Calculated properties

hexagonal Tb3CuSiSe7 (P63, No. 173), vacant selenium site, crystallographic site 6c, frac. coords. [0.1, 0.58, 0.74]; r2SCAN with HSE06 band edges (remark: further charges may be stable; 4f levels left out); ε(0/+2) − Ev 0.89 eV; Ec − ε(0/+2) 1.47 eV
monoclinic PtN2S2 (C2/m, No. 12), vacant platinum site; HSE06 (remark: further charges may be stable); ε(0/+1) − Ev 0.72 eV; Ec − ε(0/+1) 1.95 eV; ε(-1/0) − Ev 2.23 eV; Ec − ε(-1/0) 0.44 eV; ε(-2/-1) − Ev 2.42 eV; Ec − ε(-2/-1) 0.25 eV
tetragonal NbO(AsO4) (P4/n, No. 85), vacant oxygen site, crystallographic site 2c, frac. coords. [0.25, 0.25, 0.73]; r2SCAN with HSE06 band edges (remark: further charges may be stable); ε(+1/+2) − Ev 3.90 eV; Ec − ε(+1/+2) 0.94 eV
monoclinic HfO2 (P21/c), Ti on Hf's site next to Y on Hf's site; PBE0 (remark: the host may rearrange around Ti_Hf–Y_Hf(+1)); ε(0/+1) − Ev 0.64 eV
tetragonal Ag2BeGeS4 (I-4, No. 82), sulfur-on-germanium antisite defect; r2SCAN with HSE06 band edges; ε(-2/-1) − Ev 1.90 eV; Ec − ε(-2/-1) 0.75 eV
zinc-blende GaP (F-43m), Mg on Ga's site next to a vacancy of P; HSE06; ε(0/+2) − Ev 0.30 eV; Ec − ε(0/+2) 1.94 eV; ε(-1/0) − Ev 1.45 eV; Ec − ε(-1/0) 0.79 eV; ε(-2/-1) − Ev 1.61 eV; Ec − ε(-2/-1) 0.63 eV
monoclinic Ag2Al2Te3S (C2, No. 5), silicon substituting for aluminum; DD-RSH-CAM; ε(-1/+1) − Ev 1.81 eV; Ec − ε(-1/+1) 0.73 eV
baddeleyite (zirconium(IV) oxide), complex formed by silicon substituting for zirconium and carbon substituting for oxygen; PBE0 (remark: the host may rearrange around C_O–Si_Zr(+6); C_O–Si_Zr(+6) may not be converged); ε(+4/+6) − Ev 2.36 eV